First-principles data

Formula & Symmetry & Method & Atomic volume [Å^3/atom] \\
\hline
MoAg$_2$KF$_6$ & Fm$\bar{3}$m & r2SCAN+U & 17.4 \\
Ir$_3$Lu & P6$_3$/mmc & PBE & 16.4 \\
Pd$_2$Np & Fd$\bar{3}$m & PBE & 18.8 \\
Pb$_4$O$_3$I$_2$ & C222 & PBE & 26.9 \\